Computed values

| compound | space group | method | line resistivity at 8 nm linewidth and 300 K (square cross-section) [μΩ-cm] |
|---|---|---|---|
| AlCdLi2 | F-43m | GGA-PBEsol | 19.6 |